Calculated properties

formula  space group  system  functional  surface energy [J/m²]
Sc2CoAgSn2  Pmc21  (010) surface plane  r2SCAN+rVV10  1.6
LiHgAsO4  I-4  (301) surface plane  r2SCAN  0.4
ScNbB3  Cmcm  (010) surface plane  r2SCAN  3.1
NiPdGe2  Pmc21  (011) surface, no spin  r2SCAN  1.3
FeB-type LaSi  -  (110) surface plane  r2SCAN  0.9
La3Au7Ge4  C2/m  (010) surface  r2SCAN  0.9
Tb5Ni2Bi  I4/mcm  (001) surface, no spin  r2SCAN  0.8
Li12Ag6In  R-3  (0001) surface plane  r2SCAN  0.7
C14 Laves phase ZrTc2  -  (0001) surface plane  r2SCAN  2.6
rhombohedral LaGaO3  -  (11-20) surface plane  r2SCAN  1.2
pyrite-type CdS2  Pa-3  (210) surface plane  r2SCAN  0.5
LaIr2Ge2  P4/nmm  (104) surface  r2SCAN+rVV10  1.7
Heusler Co2TiGe  -  (111) surface plane  r2SCAN  2.5
Tl2Te3  C2/c  (20-1) surface plane  r2SCAN+rVV10  0.4
HfTaN  P4/nmm  (001) surface plane  PBEsol  2.0
V32N3  P2/m  (101) surface plane  r2SCAN  2.9